DFT results

Compound; Space group; Theory; Remark; Formation energy [eV per atom]
Cr2Y2C3; C2/m, monoclinic; DFT (r2SCAN); -; -0.40
CuPd2Fe; I4/mmm, tetragonal; DFT (r2SCAN); -; -0.17
Pb2SrTe3; P-3m1, trigonal; DFT (PBEsol); -; -0.81
orthorhombic perovskite InBiO3; Pna21, orthorhombic; WC; doubtful: it includes the strain energy of another functional's geometry; -1.42
Al2Pd4TiHf; P-6m2, hexagonal; vdW-DF3-opt1; doubtful: it includes the strain energy of another functional's geometry; -0.76
Ba2Sr3Ca4; C2/m; hybrid DFT (HSE06); doubtful: it includes the strain energy of another functional's geometry; 0.02
AlNiGe; F-43m, cubic; DFT (r2SCAN); -; -0.42
AgPdF4; P21/c, monoclinic; DFT (PBEsol); -; -1.17
Y3LuAs2SbBi; Pm, monoclinic; PET-OMat-S (machine-learned potential); -; -1.23
Au4Pd2Ba; I4/mmm, tetragonal; PET-MAD-S 1.6 (machine-learned potential); -; -0.39
BiIr2SbSe2; P21, monoclinic; rSCAN; doubtful: it includes the strain energy of another functional's geometry; -0.43
Ni4Co3Fe2; C2/m, monoclinic; hybrid DFT (HSE06); doubtful: it includes the strain energy of another functional's geometry; -0.17